Computed values

| Crystal | Symmetry | Theory | Calculated band gap [eV] |
|---|---|---|---|
| monoclinic Ge2STe | Cm, No. 8 | HSE03 | 0.6 |